tetragonal AgTi2 [#139] by CHGNet 0.3.0 (machine-learned potential) (remark: doubtful: it relaxed to a cell whose proportions differ from the given one's by over 8%) → lowest optical phonon at the zone centre (negative if imaginary) 81.78 cm⁻¹
MgPb2SSe2 [P-3m1] by PET-OMat-S (machine-learned potential) → lowest optical phonon at the zone centre (negative if imaginary) 43.67 cm⁻¹
Ba3Al2HfO8 [Cm] by SevenNet-0 (machine-learned potential) → lowest optical phonon at the zone centre (negative if imaginary) -61.80 cm⁻¹
TaS2, sheet by WC → lowest optical phonon at the zone centre (negative if imaginary) 224.3 cm⁻¹